Calculated properties

ZrTi3O8 (space group C222) / PBEsol+U / me*: 0.73 mₑ
SrEu3O4 (space group Pm-3m), lattice parameters set to BaEu3O4 values / GGA-PBEsol / N(E) within ~0.2 eV of EF: 0.531 states/eV per atom / electron spin polarization in an energy window around EF: 88.87 % / largest local spin magnetic moment μ_spin: 6.731 μ_B